Simulation summary

Ca4PdPt3 in P4/mmm | r²SCAN | 450 nm reflectance 59 % | 550 nm reflectance 70 % | 633 nm reflectance 75 % | 650 nm reflectance 75 %
La5 Ru2 Sb1 in I4/mcm | r²SCAN | 450 nm reflectance 51 % | 550 nm reflectance 54 % | 633 nm reflectance 53 % | 650 nm reflectance 54 %
Ni1 P1 Ta2 in P21/m | r²SCAN | 450 nm reflectance 48 % | 550 nm reflectance 51 % | 633 nm reflectance 53 % | 650 nm reflectance 53 %
RhPtSi in F-43m | r²SCAN | 450 nm reflectance 58 % | 550 nm reflectance 60 % | 633 nm reflectance 58 % | 650 nm reflectance 57 %